DFT results

With harmonic transition-state theory on r2SCAN+rVV10//rev-vdW-DF2, we obtain for the bond scission of adsorbed CHNH that gives HCN* and H* on ruthenium (10-15) (remark: the same calculation in rev-vdW-DF2 missed its lab check on barriers) a log10 of the forward rate constant in s⁻¹ (200 °C) of 3.1, a log10 of the forward rate constant in s⁻¹ (300 °C) of 4.9, a log10 of the forward rate constant in s⁻¹ (400 °C) of 6.2 and a log10 of the backward rate constant in s⁻¹ (300 °C, per site at unit coverages) of 0.0. With harmonic transition-state theory on rev-vdW-DF2, we obtain for decomposition of adsorbed CH3NH2 to adsorbed CH3 and adsorbed NH2 on the Mo(110) surface (remark: this method missed its lab check on barriers; a lower path, on which other bonds change too, may exist; probably too high; only an estimate, as no saddle converged) a log10 of the forward rate constant in s⁻¹ (200 °C) of -1.1, a log10 of the forward rate constant in s⁻¹ (300 °C) of 1.2, a log10 of the forward rate constant in s⁻¹ (400 °C) of 2.9, a log10 of the backward rate constant in s⁻¹ (300 °C, per site at unit coverages) of -10.0 and a log10 of the reaction probability per collision from the gas (300 °C) of -4.5. With harmonic transition-state theory on RPBE//rev-vdW-DF2, we obtain for the reaction Rh(EtCp)(CO)2* → Rh(EtCp)(CO)* + CO* on Rh(111) (remark: it probably has a faster way to split) a log10 of the forward rate constant in s⁻¹ (200 °C) of 11.9, a log10 of the forward rate constant in s⁻¹ (300 °C) of 12.1, a log10 of the forward rate constant in s⁻¹ (400 °C) of 12.2, a log10 of the backward rate constant in s⁻¹ (300 °C, per site at unit coverages) of 7.0 and a log10 of the reaction probability per collision from the gas (300 °C) of 0.0. Calculations on the reaction Ir(CH2CHCHCH2)(Cp)* + O* → Ir(Cp)* + CH2CHCH(CH2)O* on Ir(111) with harmonic transition-state theory on optB88-vdW//rev-vdW-DF2 (remark: the same calculation in rev-vdW-DF2 missed its lab check on barriers; the path may rise further; only an estimate, as no saddle converged) yield a log10 of the forward rate constant in s⁻¹ (200 °C, per site at unit coverages) of 4.8, a log10 of the forward rate constant in s⁻¹ (300 °C, per site at unit coverages) of 6.3, a log10 of the forward rate constant in s⁻¹ (400 °C, per site at unit coverages) of 7.3 and a log10 of the backward rate constant in s⁻¹ (300 °C, per site at unit coverages) of -16.7.